With PBE+D3, we obtain for Bi2Te2Se [R3m] a calculated smallest direct gap of 0.398 eV. When Bi2Te2Se (R-3m) is measured, the band gap is 0.3 eV.